Simulation summary

crystal; system; functional; remark; result
pair of neutral N and Ge atoms in vacuum; lowest electronic state found, relative to the separated-atom limit; scalar-relativistic MP2; not checked against measurements; "interaction energy (0.9 Å apart) 54.09 eV; interaction energy (1 Å apart) 30.88 eV; interaction energy (1.1 Å apart) 16.20 eV; interaction energy (1.2 Å apart) 7.164 eV; interaction energy (1.3 Å apart) 1.795 eV; interaction energy (1.4 Å apart) -1.196 eV"
an isolated pair of neutral Ru and La atoms; lowest electronic state found, relative to the separate atoms; scalar-relativistic Hartree-Fock; not checked against measurements; "interaction energy (1.4 Å apart) 37.18 eV; interaction energy (1.5 Å apart) 22.05 eV; interaction energy (1.6 Å apart) 12.72 eV; interaction energy (1.8 Å apart) 3.766 eV; interaction energy (2 Å apart) 1.040 eV"
pair of neutral Ne and Pd atoms in vacuum; lowest electronic state found, relative to the separated-atom limit; scalar-relativistic Hartree-Fock; not checked against measurements; "interaction energy (0.2 Å apart) 8588.8 eV; interaction energy (0.25 Å apart) 5288.1 eV; interaction energy (0.3 Å apart) 3449.1 eV; interaction energy (0.35 Å apart) 2375.0 eV; interaction energy (0.4 Å apart) 1705.9 eV; interaction energy (0.45 Å apart) 1245.5 eV"
pair of neutral Y and Au atoms in vacuum; lowest electronic state found, relative to the separated-atom limit; scalar-relativistic PBE0; not checked against measurements; "interaction energy (1.4 Å apart) 40.57 eV; interaction energy (1.5 Å apart) 25.77 eV; interaction energy (1.6 Å apart) 16.09 eV; interaction energy (1.8 Å apart) 5.454 eV; interaction energy (2 Å apart) 0.466 eV; interaction energy (2.2 Å apart) -1.787 eV"
an isolated pair of neutral He and Os atoms; lowest electronic state found, relative to the separate atoms; scalar-relativistic PBE0; "not checked against measurements; lacks spin-orbit coupling, which matters here"; "interaction energy (0.6 Å apart) 141.2 eV; interaction energy (0.7 Å apart) 81.86 eV; interaction energy (0.8 Å apart) 48.71 eV; interaction energy (0.9 Å apart) 29.23 eV; interaction energy (1 Å apart) 17.49 eV; interaction energy (1.1 Å apart) 10.42 eV"
an isolated pair of neutral Ni and Kr atoms; lowest electronic state found, relative to the separate atoms; scalar-relativistic PBE0; not checked against measurements; "interaction energy (1.2 Å apart) 40.87 eV; interaction energy (1.3 Å apart) 25.87 eV; interaction energy (1.4 Å apart) 16.31 eV; interaction energy (1.5 Å apart) 10.21 eV; interaction energy (1.6 Å apart) 6.376 eV; interaction energy (1.8 Å apart) 2.596 eV"
an isolated pair of neutral Zn and Hf atoms; lowest electronic state found, relative to the separate atoms; scalar-relativistic r²SCAN; not checked against measurements; "interaction energy (0.35 Å apart) 7643.5 eV; interaction energy (0.4 Å apart) 5138.8 eV; interaction energy (0.45 Å apart) 3583.4 eV; interaction energy (0.5 Å apart) 2568.0 eV; interaction energy (0.6 Å apart) 1374.3 eV; interaction energy (0.7 Å apart) 746.4 eV"
pair of neutral He and Ru atoms in vacuum; lowest electronic state found, relative to the separated-atom limit; scalar-relativistic Hartree-Fock; not checked against measurements; "interaction energy (0.07 Å apart) 10366.1 eV; interaction energy (0.1 Å apart) 6037.5 eV; interaction energy (0.125 Å apart) 4170.3 eV; interaction energy (0.15 Å apart) 3020.9 eV; interaction energy (0.2 Å apart) 1768.9 eV; interaction energy (0.25 Å apart) 1151.0 eV"
pair of neutral Ar and Zn atoms in vacuum; lowest electronic state found, relative to the separated-atom limit; scalar-relativistic ωB97M-V; not checked against measurements; "interaction energy (0.5 Å apart) 1047.5 eV; interaction energy (0.6 Å apart) 567.0 eV; interaction energy (0.7 Å apart) 318.6 eV; interaction energy (0.8 Å apart) 192.0 eV; interaction energy (0.9 Å apart) 122.8 eV; interaction energy (1 Å apart) 81.37 eV"
pair of neutral Co and Sb atoms in vacuum; lowest electronic state found, relative to the separated-atom limit; scalar-relativistic LDA; not checked against measurements; "interaction energy (0.7 Å apart) 636.9 eV; interaction energy (0.8 Å apart) 389.7 eV; interaction energy (0.9 Å apart) 244.8 eV; interaction energy (1 Å apart) 154.8 eV; interaction energy (1.1 Å apart) 95.64 eV; interaction energy (1.2 Å apart) 59.04 eV"
pair of neutral V and Ni atoms in vacuum; lowest electronic state found, relative to the separated-atom limit; scalar-relativistic MP2; "not checked against measurements; far from CCSD(T), as second order isn't enough"; "interaction energy (1.2 Å apart) 15.96 eV; interaction energy (1.3 Å apart) 6.842 eV; interaction energy (1.4 Å apart) 2.419 eV; interaction energy (1.5 Å apart) 0.523 eV"
pair of neutral C and Y atoms in vacuum; lowest electronic state found, relative to the separated-atom limit; scalar-relativistic Hartree-Fock; not checked against measurements; "interaction energy (0.9 Å apart) 67.24 eV; interaction energy (1 Å apart) 40.21 eV; interaction energy (1.1 Å apart) 24.32 eV; interaction energy (1.2 Å apart) 14.52 eV; interaction energy (1.3 Å apart) 8.579 eV; interaction energy (1.4 Å apart) 4.923 eV"
pair of neutral F and Mg atoms in vacuum; lowest electronic state found, relative to the separated-atom limit; scalar-relativistic LDA; not checked against measurements; "interaction energy (0.4 Å apart) 536.1 eV; interaction energy (0.45 Å apart) 384.3 eV; interaction energy (0.5 Å apart) 282.0 eV; interaction energy (0.6 Å apart) 163.2 eV; interaction energy (0.7 Å apart) 104.0 eV; interaction energy (0.8 Å apart) 70.52 eV"
pair of neutral Ga and In atoms in vacuum; lowest electronic state found, relative to the separated-atom limit; scalar-relativistic PBE0; not checked against measurements; "interaction energy (0.7 Å apart) 707.2 eV; interaction energy (0.8 Å apart) 436.7 eV; interaction energy (0.9 Å apart) 276.5 eV; interaction energy (1 Å apart) 172.7 eV; interaction energy (1.1 Å apart) 107.6 eV; interaction energy (1.2 Å apart) 67.84 eV"
pair of neutral Ru and Ir atoms in vacuum; lowest electronic state found, relative to the separated-atom limit; scalar-relativistic ωB97M-V; not checked against measurements; "interaction energy (0.9 Å apart) 402.0 eV; interaction energy (1 Å apart) 240.0 eV"
pair of neutral Be and Kr atoms in vacuum; lowest electronic state found, relative to the separated-atom limit; scalar-relativistic PBE0; not checked against measurements; "interaction energy (0.1 Å apart) 10006.9 eV; interaction energy (0.125 Å apart) 6930.1 eV; interaction energy (0.15 Å apart) 5009.6 eV; interaction energy (0.2 Å apart) 2873.4 eV; interaction energy (0.25 Å apart) 1824.9 eV; interaction energy (0.3 Å apart) 1253.4 eV"